Simulation summary

TiScO (space group P4/nmm, No. 129), (110) surface plane; r2SCAN; surface formation energy: 1.49 J/m²
Ga2Cu2Te3Se (space group C2, No. 5), (110) surface plane; r2SCAN+rVV10; surface formation energy: 0.55 J/m²
CuSr (space group Pm-3m, No. 221), (211) surface plane; r2SCAN+rVV10; surface formation energy: 0.62 J/m²
TiGa24Si5O48 (space group P2/m, No. 10), (101) surface plane; r2SCAN; surface formation energy: 0.94 J/m²
Ni2In-type dicobalt germanide, (0001) surface plane; r2SCAN (remark: perhaps lowered by a distortion); surface formation energy: 1.24 J/m²
SnPd5 (space group Cmme, No. 67), (011) surface plane; RPBE; surface formation energy: 1.08 J/m²
CaSrN (space group R3m, No. 160), (10-17) surface plane; r2SCAN; surface formation energy: 0.49 J/m²
Bi4GeSe7 (space group P-3m1, No. 164), (10-14) surface plane; r2SCAN+D4; surface formation energy: 0.40 J/m²